YNiB4 (I4/mmm): calculated and measured properties

Lattice constant c: experiment: 8.526 Å (298 K) | calculated: r2SCAN 8.508 Å; PBE 8.517 Å
Lattice constant a: experiment: 7.535 Å (298 K) | calculated: r2SCAN 7.511 Å; PBE 7.53 Å